Formula; Symmetry; Case; Theory; Vacuum work function [eV]
tetragonal PdTl2 intermetallic; I4/mcm, No. 140; (110) surface plane; r2SCAN meta-GGA; 3.8
orthorhombic K3Hg8In3 intermetallic; Immm, No. 71; (114) surface plane; r²SCAN+rVV10; 3.4